Computed values

Task: estimate the HSE06 result for Ba3SrZn2As2Sb2 in Pm, #6.
Answer: mean nearest-neighbour (NN) distance of barium for a coordination number of 2 3.194 angstrom and mean nearest-neighbour (NN) distance of strontium for a coordination number of 2 3.078 angstrom